Calculated properties

amorphous Si3N4, interstitial Pt, mean over sites by HSE06 (remark: this method missed its lab check in oxides; a learned potential made the glass; only 2 of 6 sites gave a value) → E_t − E_V, vertical transition +3 → +2 0.87 eV, vertical trap depth below the conduction band edge for q = +3 → +2 3.28 eV